Computed values

- hydroxylated α-Al2O3(0001) slab carrying 15.3 bridging OH groups per square nanometre, reaction O-H* + O-Al(NMe2)2* → (O)2Al(NMe2)* + HNMe2 (later ligand exchange; following O-H* + Al(NMe2)3 → O-Al(NMe2)2* + HNMe2; the grafted Al is bonded to one O and one OH of the surface), 1.37 nm² cell: HSE06-D3(BJ)//r²SCAN+rVV10 (remark: r2SCAN+rVV10 missed its lab check on barriers; the path ends above the lowest product, and the step's own rise may be far lower) overall activation energy (maximum energy increase from any state to any later state, including desorption) 0.74 eV
- amorphous Ga-Zn mixed oxide with a molar Ga-to-Zn ratio of 1:1, O atom (bonded to 2 Ga and 1 Zn; 3.87 Å from the defect) at interstitial H (charge +1; as a hydroxyl; nearest metals Zn at 2.5 Å, Ga at 2.5 Å, Zn at 2.5 Å, Zn at 2.6 Å and Ga at 2.8 Å): LAK on r²SCAN geometries (remark: such values missed their lab check; a learned potential made the glass; includes a lasting rearrangement of the glass) NQCC C_Q for ¹⁷O 3.87 MHz
- Cr interface diffusion at the Cu(111) ∥ β-Si3N4(0001) CSL interface, matched at 9:1 surface cells, rotated by 0°, Si3N4 strained by -0.3% and -0.3%: r2SCAN meta-GGA (remark: this method missed its lab check; an idealized interface) diffusion activation energy along [-101], including any defect formation 1.70 eV, diffusion activation energy along [1-21], including any defect formation 1.70 eV, activation energy difference relative to bulk diffusion, along the easiest direction -0.19 eV, Qgb − Qv + E_seg (minimum over directions, E_seg < 0 for segregation) -0.79 eV
- gallium arsenide, silicon incorporated on the arsenic sublattice complexed with oxygen incorporated on the arsenic sublattice, charge -1, spin 1/2, about C1 symmetry, nucleus: Ga with 4 As at 2.45 to 2.46 Å, 4.05 Å from the atom with the most spin, the lower in isotropic coupling's size of 2 such: DD-PBE0 on HSE06 geometries (remark: this charge is never the stable one; the isotropic part lacks core polarization) ⁶⁹Ga isotropic hyperfine coupling 107 MHz, ⁶⁹Ga anisotropic hyperfine parameter b (A∥ = a + 2b) 5.26 MHz
- purple plague in Fm-3m, No. 225, vacancy-mediated yttrium diffusion, on Al's site, paired with a vacancy of Al, rich limits set by the pure elements or spontaneous vacancies, ignoring other compounds: PBEsol on r²SCAN geometries (remark: the same calculation in r2SCAN missed its lab check; may not be converged with the cell's size; diffusion in real samples may be far faster) Ea for diffusion, equilibrium cv, Au-rich 1.65 eV, Ea for diffusion, equilibrium cv, Al-rich 2.32 eV
- CH3CH(CH3)NH* → CH3CH(CH3)N* + H* on the Al-terminated Ni2Al3(10-11) surface: optB88-vdW//rev-vdW-DF2 (remark: the same calculation in rev-vdW-DF2 missed its lab check) barrier height from the adsorbed reactant to the transition state 1.51 eV
- SiH3Cl(ads) → SiH3(ads) + Cl(ads) on MoSi2(112) (tetragonal, Si termination, Br precoverage 6.5 nm⁻²), 1.24 nm² cell: r²SCAN+rVV10//rev-vdW-DF2 (remark: not checked against measurements; the surface itself rearranges; the layer rearranges into a higher form than its reference, and a lower one may exist; the layer has a lower arrangement that the search missed) reaction energy E_rxn, non-interacting separate adsorbates 0.08 eV
- Sc(Me-amd)Cp2 adsorbed on Al/Sc-terminated Al3Sc(111) precovered with 2.5 CH3CH(CH2)CH3 per nm², 2.03 nm² cell, Me-amd: N,N'-dimethylacetamidinate: rev-vdW-DF2 (remark: this method missed its lab check on clean surfaces) chemisorption or physisorption energy (negative if bound) -1.37 eV, E_ads − E_ads(clean surface), positive if weaker -0.11 eV
- rutile tin dioxide, aluminum incorporated on the tin sublattice complexed with aluminum incorporated on the tin sublattice, charge 0, spin 1, about C1 symmetry, nucleus: Sn with 6 O at 2.02 to 2.23 Å, 3.74 Å from the atom with the most spin: r²SCAN on HSE06 geometries net spin within the atom's Voronoi cell -0.007 electrons
- CdI2-type hafnium disulfide, ruthenium at an interstitial site: DD-RSH-CAM minimum Ru–S interatomic distance in charge state +2 2.45 Å, minimum Ru–S interatomic distance in charge state 0 2.33 Å, minimum Ru–S interatomic distance in charge state -1 2.31 Å
- molybdenum in Im-3m, No. 229, (100) cleavage through a layer of substitutional Al on Mo sites, 2.52 Al per nm² or 1 per 4 primitive cells of the plane, neutral cell, cut between atomic planes 1.58 Å apart: r2SCAN meta-GGA (remark: r2SCAN probably overstates the clean faces' magnetism) cohesive stress at a rigid separation of 0.25 Å 29.5 GPa, cohesive stress at a rigid separation of 0.45 Å 38.8 GPa, cohesive stress at a rigid separation of 0.65 Å 40.7 GPa, cohesive stress at a rigid separation of 0.9 Å 37.6 GPa, cohesive stress at a rigid separation of 1.4 Å 25.7 GPa, cohesive stress at a rigid separation of 2.2 Å 11.4 GPa
- surface reaction CH3CNCH3* → CH3CNCH2* + H* over θ-CuAl2(101) (Al/Cu termination): harmonic transition-state theory on optB88-vdW//rev-vdW-DF2 (remark: the same calculation in rev-vdW-DF2 missed its lab check on barriers) log10 of the forward rate coefficient in s⁻¹ at 200 °C 2.6, log10 of the forward rate coefficient in s⁻¹ at 300 °C 4.3, log10 of the forward rate coefficient in s⁻¹ at 400 °C 5.4, log10 of the site-normalized backward rate constant in s⁻¹ at unit coverages, 300 °C 7.9
- silicon in Fd-3m, No. 227, palladium interstitial at the 90° Shockley partial, Burgers vector 1/6⟨112⟩, line along ⟨110⟩, glide plane (111), core structure: glide set, with the double-period reconstruction, one defect per 15.4 Å of line: HSE06 on r²SCAN geometries (remark: the same calculation in r2SCAN missed its lab check) defect–dislocation interaction energy, attraction counted as positive, Fermi energy 0.09 eV above the valence band edge 0.82 eV, defect–dislocation interaction energy, attraction counted as positive, Fermi energy 0.97 eV above the valence band edge 0.82 eV
- Cu(111) (clean), band of the antisymmetric C-H stretch of CH3 bonded to C (the higher in wavenumber of 2 such; one mode per cell) at the reacting site after the step EtSH → SEt* + H* (EtSH dissociates at a bond to H), 0.9 nm² cell: r²SCAN+rVV10 (remark: not checked against measurements; the product may have lower forms) infrared band strength per cell for out-of-plane polarisation 1.1 km/mol
- 4H-silicon carbide, nitrogen at an interstitial site complexed with phosphorus incorporated on the silicon sublattice, 4H polytype, charge +1, C1 symmetry, local vibrational mode: the highest of 4, mainly a stretch of C-N: r2SCAN meta-GGA harmonic ¹⁴N → ¹⁵N isotope shift for the defect N atom -21.1 cm⁻¹, change in harmonic vibrational frequency when carbon-13 replaces one carbon-12 atom 1.36 Å from the defect's nitrogen -27.7 cm⁻¹
- rhombohedral lanthanum aluminate in R-3c, No. 167, cobalt at an interstitial site, in the growth that favours it most, with chemical potentials relative to the elements of 0 eV for Co: r²SCAN with HSE06 band edges (remark: a lower state may be missing; not checked against measurements) charge-state +3 formation energy (EF at the VB maximum) -1.55 eV, charge-state +2 formation energy (EF at the VB maximum) -0.49 eV, charge-state +1 formation energy (EF at the VB maximum) 1.53 eV, charge-state 0 formation energy (EF at the VB maximum) 5.63 eV, charge-state -1 formation energy (EF at the VB maximum) 11.38 eV, midgap formation energy 4.19 eV
- isolated Pd(ads) at step B (triangular microfacet) of Ti(0001): GGA-PBEsol (remark: the same calculation in r2SCAN+rVV10 missed its lab check on metal adatoms) E_ads(step foot) relative to the gas-phase atom (negative = exothermic) -5.655 eV
- rutile GeO2 in P42/mnm, Ga on Ge's site next to N on O's site, charge +4, C1 symmetry, local vibrational mode: the 2nd highest of 2 found about its light atoms, mainly a stretch of O-N: RPBE at r²SCAN's lattice (remark: its lab check passed, but had no case like this) ν_harm 1130 cm⁻¹
- a free-standing (0001) film of 4 cation layers cut from hexagonal (P-3m1) La2O3, indexed on a 3.9 × 3.9 × 6.1 Å cell, 2×2 cell, with 1 NH3 taken up on each face per 53 Å² cell: r²SCAN+rVV10 (remark: the same calculation in HSE06 missed its lab check; sensitive to the arrangement of H; the k-mesh can miss a band edge) ionisation energy from the bulk band edge (mean of both faces) 4.57 eV
- nickel disilicide in Fm-3m, No. 225, fluorite-type structure, in shear on (001) along [110], other stresses relaxed: r2SCAN meta-GGA (remark: past the first instability in r2SCAN) ε⊥ (normal to the slip plane) at shear strain γ = 31.5% 3.0 %, ε⊥ (normal to the slip plane) at shear strain γ = 35% 3.2 %, ε⊥ (normal to the slip plane) at shear strain γ = 38.5% 3.4 %, ε⊥ (normal to the slip plane) at shear strain γ = 39.4% 3.6 %
- hydroxylated monoclinic HfO2(-111), with 2.3 terminal OH, 2.3 bridging OH and 2.3 H2O per nm², C atom (in C4F5; bonded to 2 C and F; C-C 1.35 to 1.43 Å, C-F 1.37 Å) of reacted hexafluorobutadiene (split into F (on Hf) and C4F5 (on O)), coverage 0.76 per nm²: HSE06 ΔSCF on r²SCAN+rVV10 geometries (remark: not checked against measurements; other products may be lower) core-level shift of C 1s relative to C bonded to 2 C and F in gaseous C4F6 -2.81 eV
- aqueous [Hf(C2H4NO2)2(OH)3]⁻, pentagonal bipyramidal, singlet, ligand bound by 2 amine N and 2 carboxyl O; ligand, in any protonation state: glycinate: ωB97M-V/SMD//B3LYP-D4 with no outer waters HOMO eigenvalue -10.052 eV, LUMO energy level (E_LUMO, potentially a diffuse state) 0.811 eV, Gibbs energy of solvation in a continuum solvent -328.3 kJ/mol, dipole moment about the center of mass 6.17 D
- bare θ-TaN(0001), ending in Ta, ordered monolayer of the amine C10H6F17N (R-NH2 → RNH2*, R = 1H,1H,2H,2H-perfluorodecyl), 2.69 molecules per nm², 1 per cell: BEEF-vdW on rev-vdW-DF2 geometries (remark: this kind of calculation missed its lab check; such changes were mostly too negative) change in work function after coating (Δφ) -1.21 eV
- gaseous Sn(tBu)(NMe2), name: (tert-butyl)(dimethylamido)tin: binary-encounter-Bethe (BEB) theory on Hartree-Fock orbitals with an ωB97M-V threshold (remark: this method missed its lab check) total electron ionization (EI) cross-section maximum 22.9 Å²
- amorphous 2:3:1 indium-gallium-zinc oxide, O atom (bonded to 2 In and 2 Zn; 3.52 Å from the defect) at interstitial H (charge +1; as a hydroxyl; nearest metals Ga at 2.6 Å, Ga at 2.6 Å, In at 2.7 Å, Zn at 2.8 Å and Ga at 2.8 Å): HSE06 on r²SCAN geometries (remark: such values missed their lab check; a learned potential made the glass; includes a lasting rearrangement of the glass) NQCC C_Q for ¹⁷O -1.96 MHz
- Si–Ge bond cleavage in SiH2(GeH3)-GeH3 (a cluster model of SiGe) by HF in aqueous solution, 4 further explicit waters, etchant at 1 mol/L, associative path: LC-ωPBE-D3(BJ)/SMD//B3LYP-D4 (remark: this method missed its lab check; a structure keeps a stray imaginary mode) G_rel of intermediate 2 after bond scission and attachment of a new group to the center (25 °C, reference: separated reactants) 114.3 kJ/mol
- the aqueous conversion of [Ru(NH3)5(H2O)2]⁴⁺ (capped octahedral, singlet) to [Ru(NH3)5(H2O)]⁴⁺ (octahedral, triplet), balanced by liquid water: ωB97M-V/SMD//B3LYP-D4 with 12 explicit outer waters and a learned potential's vibrations (remark: not checked against measurements; unsure by about 10 kJ/mol) standard Gibbs free energy change at 25 °C 20.0 kJ/mol
- an O vacancy with added F near the interface of Al2O3 on GaN(0001), 1.1 Å into the amorphous Al2O3 from interface 1, the Ga face, (0001), of GaN against Al2O3: HISS (remark: one site in one model; its depth differs with its charge; not checked against measurements) BE w.r.t. free F atom (positive = bound, EF at GaN CB edge) 5.85 eV
- Si–N bond cleavage by H3PO4 at SiF2-NH in the SiF2NH(SiH2NH) ring (silicon nitride cluster model) in aqueous solution, 3 further explicit waters, etchant at 1 mol/L, associative path: PBE0-D3(BJ)/SMD//B3LYP-D4 (remark: this method missed its lab check; no saddle was found, so a constrained structure stands in for it) first transition-state free energy referenced to the reactants at infinite separation (silicon–oxygen bond formation, 25 °C) 30.4 kJ/mol
- the reaction SiH3CH3* → CH3* + SiH3* on Si-terminated TaSi2(10-12) precovered with 6.5 I per nm², 1.53 nm² cell: rev-vdW-DF2 (remark: this method missed its lab check on clean surfaces' barriers; the surface itself rearranges; an adsorbed state may be short-lived; the barrier may be far too high, as the path may not begin at the reactant's lowest pose; the search may have missed a lower arrangement of the layer; only an estimate, as no saddle converged) barrier height from the adsorbed reactant to the transition state 1.90 eV
- wurtzite Al0.75Sc0.25N with oxygen substituted on 6.25% of anion sites and a compensating cation-vacancy concentration of 2.08% of cation sites, (0001) film at -1% biaxial strain, one quasi-random Al35Sc12N45O3 cell, lowest unconstrained path found for polarization reversal in 48 formula units: r²SCAN+rVV10 saddle-point volume per cation site 22.49 Å³, c/a (TS) 1.602, theoretical band gap (at the transition state) 3.73 eV
- (101) surface of α-cristobalite SiO2 with a single-silanol density of 4.9 nm⁻², N atom (in C10H26MoN3O; bonded to H, C and Mo) of the adsorbed product of the step O-Mo(NtBu)2(NMe2)* + H2O → O-Mo(NtBu)(NHtBu)(NMe2)(OH)* (earlier: Mo(NtBu)2(NMe2)2 binds at O-H and loses NMe2 as HNMe2), coverage 0.61 per nm²: r²SCAN ΔSCF on r²SCAN+rVV10 geometries (remark: not checked against measurements; the product may have lower forms) core-level N 1s binding-energy shift (relative to N bonded to C and Mo in gaseous Mo(NtBu)2(NMe2)2) 1.67 eV, initial-state part of the N 1s shift (relative to N bonded to C and Mo in gaseous Mo(NtBu)2(NMe2)2) 1.72 eV, final-state (screening) part of the N 1s shift (relative to N bonded to C and Mo in gaseous Mo(NtBu)2(NMe2)2) -0.05 eV